When Ga<sub>4</sub>B<sub>2</sub>Sb<sub>5</sub>P (P1, triclinic) is calculated with HSEsol, the computed energy gap is 0.6 eV.